r2SCAN+rVV10 gives La4SnGeTe2 [P2/m] an ε2^inter(0.5 eV) of 18, an ε2^inter(0.75 eV) of 15, an ε2^inter(1 eV) of 13, an ε2^inter(1.25 eV) of 13, an ε2^inter(1.5 eV) of 12 and an ε2^inter(2 eV) of 8.7.

DFT (r2SCAN) predicts that Sr2Pd4AsP3 [P-4m2] has an ε2^inter(0.5 eV) of 73, an ε2^inter(0.75 eV) of 45, an ε2^inter(1 eV) of 29, an ε2^inter(1.25 eV) of 30, an ε2^inter(1.5 eV) of 19 and an ε2^inter(2 eV) of 8.3.

DFT (r2SCAN) predicts that orthorhombic SrAgIn3 [#63] has an ε2^inter(0.5 eV) of 54, an ε2^inter(0.75 eV) of 39, an ε2^inter(1 eV) of 25, an ε2^inter(1.25 eV) of 23, an ε2^inter(1.5 eV) of 18 and an ε2^inter(2 eV) of 16.

DFT (r2SCAN) gives orthorhombic VNi2Rh [#59] an ε2^inter(3 eV) of 22 and an ε2^inter(5 eV) of 7.2.

DFT (r2SCAN) predicts that Hf4InGe7 [I-4m2] has an ε2^inter(0.5 eV) of 48, an ε2^inter(0.75 eV) of 45, an ε2^inter(1 eV) of 41, an ε2^inter(1.25 eV) of 36, an ε2^inter(1.5 eV) of 34 and an ε2^inter(2 eV) of 30.

r2SCAN+rVV10 predicts that Hg2TeSe [I-42d] has an ε2^inter(3 eV) of 7.0 and an ε2^inter(5 eV) of 8.7.

DFT (r2SCAN) gives rhombohedral Cu3Al [#166] an ε2^inter(3 eV) of 13 and an ε2^inter(5 eV) of 7.9.

DFT (r2SCAN) gives hexagonal ordered V2Sn0.5Ge0.5C [#187] an ε2^inter(0.5 eV) of 68, an ε2^inter(0.75 eV) of 53, an ε2^inter(1 eV) of 48, an ε2^inter(1.25 eV) of 28, an ε2^inter(1.5 eV) of 21 and an ε2^inter(2 eV) of 18.

DFT (r2SCAN) gives orthorhombic ordered BaMg0.5Zn1.5 [#63] an ε2^inter(3 eV) of 11 and an ε2^inter(5 eV) of 2.8.

DFT (r2SCAN) predicts that Mg4Cu3 [P6/mmm] has an ε2^inter(0.5 eV) of 47, an ε2^inter(0.75 eV) of 88, an ε2^inter(1 eV) of 85, an ε2^inter(1.25 eV) of 47, an ε2^inter(1.5 eV) of 31 and an ε2^inter(2 eV) of 10.

DFT (r2SCAN) gives tetragonal Hf2MnFe [#123] an ε2^inter(3 eV) of 14 and an ε2^inter(5 eV) of 11.

DFT (r2SCAN) gives cubic NaGdRhH6 [#216] an ε2^inter(0.5 eV) of 8.0, an ε2^inter(0.75 eV) of 11, an ε2^inter(1 eV) of 6.1, an ε2^inter(1.25 eV) of 9.9, an ε2^inter(1.5 eV) of 6.0 and an ε2^inter(2 eV) of 2.6.